Computed values

AM05 run on LiVO2 [R-3m, No. 166], (11-20) surface, d_slab = 6.9 Å finished: vacuum work function = 3.03 eV
PBEsol run on Bi3SbSe3Te3 [Cm], (010) surface, 6.3 Å film finished: vacuum work function = 4.90 eV
PBEsol run on TiVMnCo [P4mm, No. 99], (110) surface, d_slab = 4.1 Å finished: vacuum work function = 4.00 eV
LDA run on CrPCl [P3m1, No. 156], atomically thin sheet, 2-layer-thick film (remark: doubtful) finished: vacuum work function = 5.96 eV